Within DFT (r2SCAN), K2Pd3S4 in Fddd, No. 70 is found to have a formation enthalpy of -0.84 eV/atom. B3AsP2 in R3m, No. 160 was studied in DFT (r2SCAN), where its formation enthalpy equals -0.33 eV/atom. HgRh2S4 in Fd-3m was studied in DFT (r2SCAN), where its formation enthalpy equals -0.54 eV/atom. Within r2SCAN+D3, SbF3 in Pnma is found to have a formation enthalpy of -2.49 eV/atom. In the lab, SbF3 (Ama2) shows a formation enthalpy of -916 kJ/mol (298 K).